Simulation summary

Calculations on orthorhombic Nb2O5 in No. 59 with SevenNet-l3i5+D3(BJ) (machine-learned potential) yield an energy relative to the I4/mmm structure of -157.7 meV/atom.